First-principles data

chlorinated monoclinic HfO2(-111), with 9.2 Cl per nm², reaction Hf(NH3)2* + 4 Cl* → Hf vacancy + HfCl4(NH3)2(g) at a top Hf atom (originally bonded to 4 O and 3 Cl), 1.31 nm² cell
functional: rev-vdW-DF2//r2SCAN+rVV10
remark: not checked against measurements; includes the strain of a crowded layer; may include a rearrangement of the surface
desorption energy of the etch product: 1.59 eV

aqueous conversion of [Hg(C2H3N3)(H2O)5]²⁺ (octahedral, singlet, ligand bound by 1 ring N, protonated at ring N) to [Hg(C2H3N3)(H2O)3]²⁺ (tetrahedral, singlet, ligand bound by 1 ring N, protonated at ring N), balanced by liquid water; ligand, in any protonation state: 1,2,4-triazole
functional: LC-ωPBE-D3(BJ)/SMD//B3LYP-D4 with no outer waters
remark: not checked against measurements
standard Gibbs energy change at 25 °C: -11.8 kJ/mol

amorphous InGaZnO₄ with a low mass density of 5.24 g cm⁻³, In atom (bonded to 5 O; 3.25 Å from the defect) at an O vacancy holding two H (charge 0; as two H on metals; the missing O was bonded to 2 Ga and 2 Zn; nearest metals Ga at 1.8 Å, Zn at 2.1 Å, Ga at 2.7 Å, Zn at 2.7 Å and Zn at 3.6 Å)
functional: HSE06 on r2SCAN geometries
remark: such values missed their lab check, which had only other elements; a learned potential made the glass; includes a lasting rearrangement of the glass
quadrupole coupling C_Q of ¹¹⁵In: -244 MHz

WSi2 (I4/mmm), (001) surface, outer planes as cut: W/Si/Si/W at depths of 0.0/1.3/2.6/3.9 Å, axes: 3.2 × 3.2 × 7.9 Å
functional: r2SCAN+rVV10//rev-vdW-DF2
remark: not checked against measurements
work function: 4.47 eV
lab value: WSi2 (I4/mmm): work function = 4.62 eV

bare Mo(110) slab, reaction SiH3(NiPr2) → SiH2(NiPr2)* + H* (SiH3(NiPr2) = (diisopropylamino)silane) at a full inhibitor layer of aniline (bound by aniline → C6H6N* + ½ H2; 2.6 per nm²), less one molecule per cell,, surface cell area 1.54 nm², p = 10 Pa
functional: transition-state theory on r2SCAN+rVV10
remark: not checked against measurements; from a constrained structure, not a true saddle; other bonds change too; the true top may be higher; with estimated vibrations
log10 of the reverse rate constant in s⁻¹ (250 °C): 4.4

amorphous SiO2 with 4.1 OH per nm², HfI4 adsorbed on a full inhibitor layer of (dimethylamino)trimethylsilane (bound by SiMe3(NMe2) + H* → SiC3H9* + C2H7N; 2.8 per nm²), less one molecule per cell,, 1.45 nm² cell
functional: transition-state theory on optB88-vdW//r2SCAN+rVV10
remark: not checked against measurements; one patch of a glass that a learned potential made; the slab has a lower form; with estimated vibrations
Arrhenius activation energy of molecular desorption (250 °C): 0.84 eV
log10 of the rate constant of molecular desorption in s⁻¹ (150 °C): 8.1
log10 of the rate constant of molecular desorption in s⁻¹ (250 °C): 10.0
log10 of the rate constant of molecular desorption in s⁻¹ (350 °C): 11.3

amorphous In-Ga-Zn oxide (In:Ga:Zn = 2:1:1), O atom (neighbours In at 2.11 Å (which has 5 O), In at 2.12 Å (6 O), In at 2.21 Å (5 O), In at 2.32 Å (6 O)), defect-free, quenched sample 4, 1 eV broadening, energy scale calibrated to ZnO's measured peak
functional: r2SCAN with half a core hole
remark: not checked against measurements; a learned potential made the glass
peak cross-section of the O K-edge absorption (1st of 3 peaks): 1.16 Mb
peak cross-section of the O K-edge absorption (2nd of 3 peaks): 0.82 Mb
peak cross-section of the O K-edge absorption (3rd of 3 peaks): 0.96 Mb

the aqueous cleavage of the Sc-O bond of Sc(OH)F(H2O)-OSc(OH)2(H2O) (a cluster model of Sc2O3) by HF2⁻, 3 further explicit waters, etchant at 1 mol/L, a path on which the metal first binds the new group
functional: ωB97M-V/C-PCM//B3LYP-D4
remark: this method missed its lab check; the change with temperature is unreliable; the metal has fewer neighbors than in many solids, so may react far more easily than its film; the metal may hold too few waters; ωB97M-V's barriers on metals are below measured ones; forms with a further bridge, which can be much lower, were left out
log10 of the Eyring rate per bond in s⁻¹ (80 °C, 1 mol/L of etchant): 3.4

AbA BcB CaC AbA BcB CaC homostructure of 6 MoS₂ layers, stacking written from the bottom layer up, anion sites capitalized
functional: optB86b-vdW
remark: not checked against measurements
valence band maximum relative to the vacuum above: -5.591 eV
conduction band minimum relative to the vacuum above: -4.718 eV

O in place of one Si atom in the top plane of the Si/Ti-terminated C54-TiSi2(131) surface, O relaxes to an off-site position, axes chosen so that a < b < c
functional: r2SCAN+rVV10 on rescaled rev-vdW-DF2 geometries
remark: the same calculation in rev-vdW-DF2 missed its lab check on pure metals
substitution energy (O taken from gaseous H2O minus H2, Si returned to solid Si): -1.40 eV
segregation energy (from the like site 4.6 Å deep, negative if this site is favored): -3.13 eV

perovskite (SrTiO₃)_4 containing 1 Sr-site La and 1 Ti-site Al, minimum-energy configuration among those tried, (110) film, biaxial strain ε∥ = +2%, SG P1, apc ≤ bpc
functional: PBEsol on r2SCAN+rVV10 geometries
remark: not checked against measurements; for one orientation of the dopants
mean Born effective charge of Sr along a: 2.57 e
mean Born effective charge of Sr along b: 2.52 e
mean Born effective charge of Sr along c: 2.65 e
mean Born effective charge of La along a: 4.13 e
mean Born effective charge of La along b: 4.39 e
mean Born effective charge of La along c: 4.30 e

α-GeTe, Ru_Ge
functional: G0W0@r2SCAN + r2SCAN+rVV10 relaxation energies
remark: spin-orbit coupling matters here, and is left out; less sure for a partly filled d or f shell; a charge may not be stable; not converged with the cell's size; not checked against measurements
transition level above valence band (-3/-4): 0.64 eV

amorphous Ta₂O₅ with 4.7×10¹⁴ OH/cm², reaction OH* + EtOH → OEt* + H2O (EtOH = ethanol), slab cell with a surface area of 1.27 nm²
functional: rev-vdW-DF2//r2SCAN+rVV10
remark: not checked against measurements; one patch of a glass that a learned potential made; the slab has a lower form
reaction energy (from the separated reactants to the adsorbed products): -0.83 eV
reaction energy (from the separated reactants to the separated products): -0.30 eV
desorption energy of the gaseous product: 0.53 eV

bare Cu(111) slab, reaction Ru(EtCp)2 → C14H17Ru* + H* (by C-H scission; Ru(EtCp)2 = bis(ethylcyclopentadienyl)ruthenium) at a full inhibitor layer of methanesulfonic acid (bound by MeSO3H → CH3SO3* + ½ H2; 5.4 per nm²), less one molecule per cell,, surface cell area 1.48 nm², p = 10 Pa
functional: transition-state theory on rev-vdW-DF2//r2SCAN+rVV10
remark: not checked against measurements; the inhibitors move aside, over an unknown barrier; the reference layer relaxed to a lower form; with estimated vibrations
Arrhenius activation energy of the reaction from the adsorbed state (250 °C): 1.68 eV
log10 of the rate constant of the reaction from the adsorbed state in s⁻¹ (250 °C): -2.3
log10 of the reverse rate constant in s⁻¹ (250 °C): 8.5
log10 of the reaction probability per collision (250 °C): -14.7

interstitially incorporated Cu in amorphous MgSiO₃, charge state 0, averaged over cells
functional: DFT-r2SCAN
remark: a learned potential made the glass
Bader charge of Cu (at the transition state of migration): 0.24 e
net spin moment (at the transition state of migration): 1 μB
distance from Cu to its nearest atom (at the transition state of migration): 1.96 Å
strain energy of the glass (at the transition state of migration): 1.45 eV

clean α-Al₂O₃(0001) surface, etch step *OH + *OH → *O + H2O(g) (H2O forming from OH and a neighbouring OH; once the site has reacted with 2 HBr), 1.37 nm² slab model
functional: HSE06-D3(BJ)//r2SCAN+rVV10
remark: not checked against measurements; the initial surface may have a lower form
activation barrier: 1.52 eV
overall barrier (largest rise from any state to a later one, desorption included): 2.82 eV